DFT results

When a Zn atom (bonded to 4 O at 1.94 to 2.04 Å) in amorphous multicomponent oxide with In, Ga and Zn cations in a mole ratio of 1:3:2 (quenched structure 5, no defects) is calculated with LAK on r2SCAN geometries (remark: such values missed their lab check; a learned potential made the glass), the quadrupole coupling C_Q of ⁶⁷Zn is 32.3 MHz.

We ran HSE06 on r2SCAN geometries on a Zn atom (bonded to 4 O; 2.50 Å from the defect) at an O vacancy holding two H (charge 0; as two H on metals; the missing O was bonded to 3 In and 1 Ga; nearest metals Ga at 1.8 Å, In at 2.3 Å, In at 2.7 Å, In at 2.7 Å and In at 3.4 Å) in amorphous multicomponent oxide with In, Ga and Zn cations in a mole ratio of 3:1:1 (remark: such values missed their lab check; a learned potential made the glass) and found that its quadrupole coupling C_Q of ⁶⁷Zn is -28.4 MHz.

We ran r²SCAN on a Zn atom (bonded to 6 O at 2.07 to 2.43 Å) in amorphous In-Ga-Zn oxide (In:Ga:Zn = 3:1:2) (defect-free, quenched sample 6) (remark: such values missed their lab check; a learned potential made the glass) and found that its quadrupole coupling C_Q of ⁶⁷Zn is 15.8 MHz and its field-gradient asymmetry η is 0.35.

We ran r²SCAN on a Zn atom (bonded to 5 O; 3.71 Å from the defect) at an O vacancy holding one H (charge -1; as H on metal; the missing O was bonded to 1 Ga and 2 Zn; nearest metals Ga at 1.5 Å, Zn at 1.7 Å, Zn at 1.8 Å, Zn at 2.7 Å and Ga at 3.3 Å) in amorphous In-Ga-Zn oxide (In:Ga:Zn = 1:3:6) (remark: such values missed their lab check; a learned potential made the glass; metals trap two of the electrons, and in HSE06 such forms are almost never as stable as charge +1) and found that its quadrupole coupling C_Q of ⁶⁷Zn is -6.0 MHz and its field-gradient asymmetry η is 0.70.

When a Zn atom (bonded to 4 O; 3.75 Å from the defect) at interstitial H (charge -1; as H on metal; nearest metals Ga at 1.7 Å, Zn at 1.7 Å, Zn at 3.4 Å, In at 3.6 Å and Zn at 3.6 Å) in a-InGaZnO₄ at a low density of 4.75 g/cm³ is calculated with HSE06 on r2SCAN geometries (remark: such values missed their lab check; a learned potential made the glass; usually not the lowest form at this charge), the quadrupole coupling C_Q of ⁶⁷Zn is -28.7 MHz.

We ran r2SCAN with semicore states on a Zn atom (bonded to 4 O at 1.93 to 2.08 Å) in amorphous ternary oxide containing indium and zinc in a mole ratio of 1 to 3 (quenched structure 3, no defects) (remark: such values missed their lab check; a learned potential made the glass) and found that its quadrupole coupling C_Q of ⁶⁷Zn is 17.5 MHz.

When a Zn atom (bonded to 4 O; 2.37 Å from the defect) at interstitial H (charge +1; as a hydroxyl; nearest metals Zn at 2.4 Å, In at 2.4 Å, In at 2.7 Å, In at 2.8 Å and In at 3.0 Å) in amorphous multicomponent oxide with In, Ga and Zn cations in a mole ratio of 4:2:3 is calculated with r²SCAN (remark: such values missed their lab check; a learned potential made the glass), the quadrupole coupling C_Q of ⁶⁷Zn is 28.3 MHz and the field-gradient asymmetry η is 0.83.

When a Zn atom (neighbours O at 2.04, 2.06, 2.17 and 2.21 Å; H at 1.65 Å; nearest metal Zn at 2.96 Å; 1.65 Å from the defect) at interstitial H (charge -1; as H on metal; nearest metals Zn at 1.7 Å, Zn at 1.8 Å, In at 2.8 Å, Zn at 2.9 Å and Zn at 3.1 Å) in amorphous ternary oxide containing indium and zinc in a mole ratio of 1 to 1 is calculated with HSE06 on r2SCAN geometries (remark: such values missed their lab check; a learned potential made the glass; usually not the lowest form at this charge), the quadrupole coupling C_Q of ⁶⁷Zn is -14.7 MHz and the field-gradient asymmetry η is 0.76.